Calculated properties

| Formula | Symmetry | Theory | D(EF) [per eV per atom] |
|---|---|---|---|
| Zr3Fe8Ga | P3m1 | r²SCAN | 0.58 |
| Fe6Ga2Al | C2/m | r²SCAN | 0.32 |
| Y3Au5 | P-62m | r²SCAN | 0.48 |
| LaPdPtSi2 | P4/nmm | r²SCAN | 0.47 |